DFT results

DD-PBE0 on HSE06 geometries run on theta-Al2O3 in C2/m, F on O's site next to F on O's site, charge +1, spin 1/2, on the O site with 3 Al at a mean 1.83 Å and the O site with 3 Al at a mean 1.79 Å, about C1 symmetry, nucleus: F with 3 Al at 1.85 to 2.12 Å, part of the defect, 1.85 Å from the atom with the most spin (remark: this charge is never the stable one) finished: ¹⁹F isotropic hfc constant = 719 MHz, anisotropic ¹⁹F hyperfine constant b (A∥ = a + 2b) = 55.2 MHz, spin-up minus spin-down electron count in the atom's Voronoi cell = 0.064 electrons